Simulation summary

HSE06@PBE predicts that the (11-20) facet of Al<sub>2</sub>CS [P3m1] (8.6 Å film) has an electron affinity of 3.02 eV.